crystal, space group, theory, result
Rh-Pd-Zn compound Rh2PdZn3, P4/mmm, DFT-PBEsol, elastic tensor component C33 254.6 GPa; elastic tensor component C44 107.3 GPa; polycrystalline Poisson's ratio ν (Hill average) 0.319; isotropic aggregate VP 5.256 km s⁻¹; polycrystalline transverse sound velocity 2.708 km s⁻¹; θD from elastic constants 381.1 K
Ba-Au compound Ba4Au3, R-3m, DFT-PBEsol, elastic tensor component C33 41.00 GPa; elastic tensor component C44 14.41 GPa; polycrystalline Poisson's ratio ν (Hill average) 0.319; isotropic aggregate VP 2.387 km s⁻¹; polycrystalline transverse sound velocity 1.230 km s⁻¹; θD from elastic constants 126.2 K
Ti-Ta-Zn compound Ti2TaZn6, P6/mmm, DFT-PBEsol, elastic tensor component C33 213.6 GPa; elastic tensor component C44 87.57 GPa; polycrystalline Poisson's ratio ν (Hill average) 0.235; isotropic aggregate VP 5.434 km s⁻¹; polycrystalline transverse sound velocity 3.198 km s⁻¹; θD from elastic constants 430.9 K
perovskite rubidium copper trifluoride, I4/mcm, HSE03, elastic tensor component C33 134.5 GPa; elastic tensor component C44 24.12 GPa; polycrystalline Poisson's ratio ν (Hill average) 0.234; isotropic aggregate VP 3.811 km s⁻¹; polycrystalline transverse sound velocity 2.245 km s⁻¹; θD from elastic constants 299.5 K
Rh-Ag-Zn compound RhAg2Zn5, I4/mmm, DFT-PBEsol, elastic tensor component C33 158.4 GPa; elastic tensor component C44 79.12 GPa; polycrystalline Poisson's ratio ν (Hill average) 0.339; isotropic aggregate VP 4.546 km s⁻¹; polycrystalline transverse sound velocity 2.243 km s⁻¹; θD from elastic constants 309.3 K
platinum palladium nickel silicide (PtPdNi2Si2), P4mm, DFT-r2SCAN, elastic tensor component C33 386.7 GPa; elastic tensor component C44 80.31 GPa; polycrystalline Poisson's ratio ν (Hill average) 0.337; isotropic aggregate VP 5.550 km s⁻¹; polycrystalline transverse sound velocity 2.752 km s⁻¹; θD from elastic constants 395.3 K
Pt-Cu compound Pt4Cu, I4/m, DFT-PBEsol, elastic tensor component C33 319.8 GPa; elastic tensor component C44 99.19 GPa; polycrystalline Poisson's ratio ν (Hill average) 0.376; isotropic aggregate VP 4.295 km s⁻¹; polycrystalline transverse sound velocity 1.915 km s⁻¹; θD from elastic constants 264.5 K
Mg5Rh4Pd, P4/mmm, DFT-PBEsol, elastic tensor component C33 179.0 GPa; elastic tensor component C44 78.05 GPa; polycrystalline Poisson's ratio ν (Hill average) 0.289; isotropic aggregate VP 5.354 km s⁻¹; polycrystalline transverse sound velocity 2.916 km s⁻¹; θD from elastic constants 394.3 K
Ir-Cu compound Ir3Cu, P4/mmm, DFT-PBEsol, elastic tensor component C33 386.3 GPa; elastic tensor component C44 192.2 GPa; polycrystalline Poisson's ratio ν (Hill average) 0.270
potassium sodium gold phosphide (KNa2Au3P2), R-3m, DFT-r2SCAN, elastic tensor component C33 70.10 GPa; elastic tensor component C44 16.41 GPa; polycrystalline Poisson's ratio ν (Hill average) 0.343; isotropic aggregate VP 2.782 km s⁻¹; polycrystalline transverse sound velocity 1.360 km s⁻¹; θD from elastic constants 158.8 K
SrMgPt2Zn, I-4m2, DFT-PBEsol, elastic tensor component C33 142.2 GPa; elastic tensor component C44 33.59 GPa; polycrystalline Poisson's ratio ν (Hill average) 0.348; isotropic aggregate VP 3.684 km s⁻¹; polycrystalline transverse sound velocity 1.779 km s⁻¹; θD from elastic constants 218.9 K
HgGeTe, P3m1, rVV10, elastic tensor component C33 22.86 GPa; elastic tensor component C44 12.44 GPa; polycrystalline Poisson's ratio ν (Hill average) 0.304